DFT results

| compound | case | theory | remark | average change in magnesium 2p binding energy from its perfect-crystal value for 6 atoms 2.2 Å from the defect center (initial-state approximation) [eV] |
|---|---|---|---|---|
| magnesium oxide | O-site F (FO), charge state +1 | DFT (r2SCAN) | such values missed their lab check, which had only other elements; the frozen core may make Mg's shifts 10 to 20% too large | 0.70 |